Calculated properties

W(N3)6 (tungsten hexaazide) (P-3) | HSE06 | theoretical minimum direct energy gap: 2.73 eV
Cu2 N1 Ni1 (P4/mmm) | r²SCAN | largest local moment: 0.63 Bohr magnetons | volume magnetization μ_0M: 0.19 T | absolute DOS spin polarization at E_F: 47 % | energy advantage of parallel spin alignment over the best alternative arrangement: 6 meV per magnetic atom
Zr2TaRe3 (R-3m), (11-23) surface | r²SCAN | work function: 4.16 eV
Ni1 O8 Tc2 (P-3) | r²SCAN+U | formation energy: -1.56 eV per atom